{"compound": "ZrSi2", "space_group": "Cmcm", "system": "dissolved V, rich limits set by the pure elements or spontaneous vacancies, ignoring other compounds", "method": "r2SCAN", "remark": "this method missed its lab check; this route is in doubt", "equilibrium Ea for Zr-vacancy-assisted diffusion from the ground-state site, Zr-rich [eV]": 8.70, "equilibrium Ea for Zr-vacancy-assisted diffusion from the ground-state site, Si-rich [eV]": 5.76}
{"compound": "ZrC (zirconium carbide)", "space_group": "Fm-3m, cubic", "system": "Bi impurity, element-rich limits at μi = μi(pure element) or where a vacancy formation energy reaches zero, other compounds neglected", "method": "optB86b-vdW on r²SCAN geometries", "remark": "the same calculation in r2SCAN missed its lab check; this route is in doubt", "equilibrium Ea for Zr-vacancy-assisted diffusion from the ground-state site, Zr-rich [eV]": 11.76, "equilibrium Ea for Zr-vacancy-assisted diffusion from the ground-state site, C-rich [eV]": 9.14}